Calculated properties

| Formula | System | Theory | Remark | Result |
|---|---|---|---|---|
| gaseous WF2Cl | name: chlorodifluorotungsten | G0W0@ωB97X-D3(BJ)//ωB97X-D3(BJ) | not checked against measurements | ionisation energy of occupied level 13, counted from the highest, degenerate levels grouped 36.4 eV |
| gaseous MoCl5(OMe2) | name: pentachloro(dimethyl ether)molybdenum | G0W0@ωB97X-D3(BJ)//ωB97X-D3(BJ) | not checked against measurements | ionisation energy of occupied level 13, counted from the highest, degenerate levels grouped 13.9 eV; ionisation energy of occupied level 14, counted from the highest, degenerate levels grouped 14.5 eV; ionisation energy of occupied level 15, counted from the highest, degenerate levels grouped 14.7 eV; ionisation energy of occupied level 16, counted from the highest, degenerate levels grouped 15.2 eV; ionisation energy of occupied level 17, counted from the highest, degenerate levels grouped 17.5 eV; ionisation energy of occupied level 18, counted from the highest, degenerate levels grouped 17.5 eV |
| gaseous O2CH | name: the neutral radical of the formato ligand | G0W0@ωB97X-D3(BJ)//ωB97X-D3(BJ) | not checked against measurements | ionisation energy of occupied level 13, counted from the highest, degenerate levels grouped 33.2 eV; ionisation energy of occupied level 14, counted from the highest, degenerate levels grouped 34.4 eV; ionisation energy of occupied level 15, counted from the highest, degenerate levels grouped 35.4 eV |
| gaseous RuMeF3 | name: trifluoro(methyl)ruthenium | G0W0@ωB97X-D3(BJ)//ωB97X-D3(BJ) | not checked against measurements; a ground state's spin is unsure | ionisation energy of occupied level 13, counted from the highest, degenerate levels grouped 15.3 eV; ionisation energy of occupied level 14, counted from the highest, degenerate levels grouped 15.5 eV; ionisation energy of occupied level 15, counted from the highest, degenerate levels grouped 15.6 eV; ionisation energy of occupied level 16, counted from the highest, degenerate levels grouped 16.0 eV; ionisation energy of occupied level 17, counted from the highest, degenerate levels grouped 16.1 eV; ionisation energy of occupied level 18, counted from the highest, degenerate levels grouped 16.8 eV |
| gaseous SnH(NH2)2 | name: diamidohydridotin | G0W0@ωB97X-D3(BJ)//ωB97X-D3(BJ) | not checked against measurements | ionisation energy of occupied level 13, counted from the highest, degenerate levels grouped 25.9 eV; ionisation energy of occupied level 14, counted from the highest, degenerate levels grouped 26.3 eV |
| gaseous Sb(SiMe3)2 | name: bis(trimethylsilyl)antimony | G0W0@ωB97X-D3(BJ)//ωB97X-D3(BJ) | not checked against measurements | ionisation energy of occupied level 13, counted from the highest, degenerate levels grouped 14.9 eV; ionisation energy of occupied level 14, counted from the highest, degenerate levels grouped 15.5 eV; ionisation energy of occupied level 15, counted from the highest, degenerate levels grouped 16.9 eV; ionisation energy of occupied level 16, counted from the highest, degenerate levels grouped 17.3 eV; ionisation energy of occupied level 17, counted from the highest, degenerate levels grouped 22.0 eV; ionisation energy of occupied level 18, counted from the highest, degenerate levels grouped 22.9 eV |
| gaseous Mn(OH)(acac) | name: (acetylacetonato)(hydroxo)manganese | G0W0@ωB97X-D3(BJ)//ωB97X-D3(BJ) | not checked against measurements | ionisation energy of occupied level 13, counted from the highest, degenerate levels grouped 12.5 eV; ionisation energy of occupied level 14, counted from the highest, degenerate levels grouped 12.6 eV; ionisation energy of occupied level 15, counted from the highest, degenerate levels grouped 13.1 eV; ionisation energy of occupied level 16, counted from the highest, degenerate levels grouped 13.3 eV; ionisation energy of occupied level 17, counted from the highest, degenerate levels grouped 13.5 eV; ionisation energy of occupied level 18, counted from the highest, degenerate levels grouped 13.9 eV |
| gaseous SnCl2(OtBu) | name: (tert-butoxo)dichlorotin | G0W0@ωB97X-D3(BJ)//ωB97X-D3(BJ) | not checked against measurements | ionisation energy of occupied level 13, counted from the highest, degenerate levels grouped 13.4 eV; ionisation energy of occupied level 14, counted from the highest, degenerate levels grouped 13.5 eV; ionisation energy of occupied level 15, counted from the highest, degenerate levels grouped 13.6 eV; ionisation energy of occupied level 16, counted from the highest, degenerate levels grouped 14.4 eV; ionisation energy of occupied level 17, counted from the highest, degenerate levels grouped 15.4 eV; ionisation energy of occupied level 18, counted from the highest, degenerate levels grouped 15.8 eV |
| gaseous BCl2(NHtBu) | name: (tert-butylamino)dichloroborane | G0W0@ωB97X-D3(BJ)//ωB97X-D3(BJ) | - | ionisation energy of occupied level 13, counted from the highest, degenerate levels grouped 15.8 eV; ionisation energy of occupied level 14, counted from the highest, degenerate levels grouped 15.8 eV; ionisation energy of occupied level 15, counted from the highest, degenerate levels grouped 16.6 eV; ionisation energy of occupied level 16, counted from the highest, degenerate levels grouped 17.9 eV; ionisation energy of occupied level 17, counted from the highest, degenerate levels grouped 19.3 eV |
| gaseous Si(SiMe3)F3 | name: trifluoro(trimethylsilyl)silane | G0W0@ωB97X-D3(BJ)//ωB97X-D3(BJ) | - | ionisation energy of occupied level 13, counted from the highest, degenerate levels grouped 19.8 eV |
| gaseous Ni(OMe) | name: methoxonickel | G0W0@ωB97X-D3(BJ)//ωB97X-D3(BJ) | not checked against measurements | ionisation energy of occupied level 13, counted from the highest, degenerate levels grouped 14.0 eV; ionisation energy of occupied level 14, counted from the highest, degenerate levels grouped 14.5 eV; ionisation energy of occupied level 15, counted from the highest, degenerate levels grouped 14.6 eV; ionisation energy of occupied level 16, counted from the highest, degenerate levels grouped 14.7 eV; ionisation energy of occupied level 17, counted from the highest, degenerate levels grouped 14.8 eV; ionisation energy of occupied level 18, counted from the highest, degenerate levels grouped 21.1 eV |
| gaseous Y(NH2)(NEtMe)2 | name: amidobis(ethylmethylamido)yttrium | G0W0@ωB97X-D3(BJ)//ωB97X-D3(BJ) | not checked against measurements | ionisation energy of occupied level 13, counted from the highest, degenerate levels grouped 15.0 eV; ionisation energy of occupied level 14, counted from the highest, degenerate levels grouped 15.3 eV; ionisation energy of occupied level 15, counted from the highest, degenerate levels grouped 15.6 eV; ionisation energy of occupied level 16, counted from the highest, degenerate levels grouped 18.9 eV; ionisation energy of occupied level 17, counted from the highest, degenerate levels grouped 21.0 eV; ionisation energy of occupied level 18, counted from the highest, degenerate levels grouped 23.7 eV |
| gaseous InMe(NHMe) | name: methyl(methylamido)indium | G0W0@ωB97X-D3(BJ)//ωB97X-D3(BJ) | not checked against measurements | ionisation energy of occupied level 13, counted from the highest, degenerate levels grouped 20.9 eV; ionisation energy of occupied level 14, counted from the highest, degenerate levels grouped 21.7 eV; ionisation energy of occupied level 15, counted from the highest, degenerate levels grouped 23.9 eV; ionisation energy of occupied level 16, counted from the highest, degenerate levels grouped 26.3 eV |
| gaseous AlMe(NHMe) | name: methyl(methylamido)aluminium | G0W0@ωB97X-D3(BJ)//ωB97X-D3(BJ) | not checked against measurements | ionisation energy of occupied level 13, counted from the highest, degenerate levels grouped 26.7 eV |
| gaseous Co(acac)(CO) | name: (acetylacetonato)(carbonyl)cobalt | G0W0@ωB97X-D3(BJ)//ωB97X-D3(BJ) | not checked against measurements | ionisation energy of occupied level 13, counted from the highest, degenerate levels grouped 11.0 eV; ionisation energy of occupied level 14, counted from the highest, degenerate levels grouped 11.1 eV; ionisation energy of occupied level 15, counted from the highest, degenerate levels grouped 12.3 eV; ionisation energy of occupied level 16, counted from the highest, degenerate levels grouped 12.4 eV; ionisation energy of occupied level 17, counted from the highest, degenerate levels grouped 13.0 eV; ionisation energy of occupied level 18, counted from the highest, degenerate levels grouped 13.6 eV |
| gaseous SiH3Ph | name: phenylsilane | G0W0@ωB97X-D3(BJ)//ωB97X-D3(BJ) | not checked against measurements | ionisation energy of occupied level 13, counted from the highest, degenerate levels grouped 23.6 eV; ionisation energy of occupied level 14, counted from the highest, degenerate levels grouped 26.5 eV |
| gaseous PH2(OSiMe3) | name: (trimethylsiloxy)phosphine | G0W0@ωB97X-D3(BJ)//ωB97X-D3(BJ) | - | ionisation energy of occupied level 13, counted from the highest, degenerate levels grouped 17.1 eV |
| gaseous ScH(tBu)2 | name: bis(tert-butyl)hydridoscandium | G0W0@ωB97X-D3(BJ)//ωB97X-D3(BJ) | not checked against measurements | ionisation energy of occupied level 13, counted from the highest, degenerate levels grouped 22.2 eV; ionisation energy of occupied level 14, counted from the highest, degenerate levels grouped 22.6 eV; ionisation energy of occupied level 15, counted from the highest, degenerate levels grouped 25.0 eV; ionisation energy of occupied level 16, counted from the highest, degenerate levels grouped 37.5 eV |
| gaseous P(SH)2 | name: bis(sulfanyl)phosphorus | G0W0@ωB97X-D3(BJ)//ωB97X-D3(BJ) | not checked against measurements | ionisation energy of occupied level 13, counted from the highest, degenerate levels grouped 22.9 eV; ionisation energy of occupied level 14, counted from the highest, degenerate levels grouped 24.3 eV |
| gaseous ReO2F3 | name: trifluorodioxorhenium | G0W0@ωB97X-D3(BJ)//ωB97X-D3(BJ) | not checked against measurements | ionisation energy of occupied level 13, counted from the highest, degenerate levels grouped 31.2 eV; ionisation energy of occupied level 14, counted from the highest, degenerate levels grouped 37.0 eV; ionisation energy of occupied level 15, counted from the highest, degenerate levels grouped 37.7 eV |
| gaseous Ru(C4H6)(CO)3 | name: (butadiene)tricarbonylruthenium | G0W0@ωB97X-D3(BJ)//ωB97X-D3(BJ) | not checked against measurements | ionisation energy of occupied level 13, counted from the highest, degenerate levels grouped 17.2 eV; ionisation energy of occupied level 14, counted from the highest, degenerate levels grouped 18.0 eV; ionisation energy of occupied level 15, counted from the highest, degenerate levels grouped 18.8 eV; ionisation energy of occupied level 16, counted from the highest, degenerate levels grouped 20.9 eV; ionisation energy of occupied level 17, counted from the highest, degenerate levels grouped 23.0 eV; ionisation energy of occupied level 18, counted from the highest, degenerate levels grouped 25.9 eV |
| gaseous PtOF | name: fluorooxoplatinum | G0W0@ωB97X-D3(BJ)//ωB97X-D3(BJ) | not checked against measurements; a ground state's spin is unsure | ionisation energy of occupied level 13, counted from the highest, degenerate levels grouped 31.5 eV; ionisation energy of occupied level 14, counted from the highest, degenerate levels grouped 35.2 eV |
| gaseous Ta(NtBu)(NH2)2 | name: diamido(tert-butylimido)tantalum | G0W0@ωB97X-D3(BJ)//ωB97X-D3(BJ) | not checked against measurements | ionisation energy of occupied level 13, counted from the highest, degenerate levels grouped 15.0 eV; ionisation energy of occupied level 14, counted from the highest, degenerate levels grouped 16.3 eV; ionisation energy of occupied level 15, counted from the highest, degenerate levels grouped 17.2 eV; ionisation energy of occupied level 16, counted from the highest, degenerate levels grouped 21.9 eV; ionisation energy of occupied level 17, counted from the highest, degenerate levels grouped 22.2 eV; ionisation energy of occupied level 18, counted from the highest, degenerate levels grouped 25.9 eV |
| gaseous ZrCl2(NMe2)2 | name: dichlorobis(dimethylamido)zirconium | G0W0@ωB97X-D3(BJ)//ωB97X-D3(BJ) | not checked against measurements | ionisation energy of occupied level 13, counted from the highest, degenerate levels grouped 15.9 eV; ionisation energy of occupied level 14, counted from the highest, degenerate levels grouped 16.3 eV; ionisation energy of occupied level 15, counted from the highest, degenerate levels grouped 20.3 eV; ionisation energy of occupied level 16, counted from the highest, degenerate levels grouped 23.3 eV; ionisation energy of occupied level 17, counted from the highest, degenerate levels grouped 23.6 eV; ionisation energy of occupied level 18, counted from the highest, degenerate levels grouped 27.5 eV |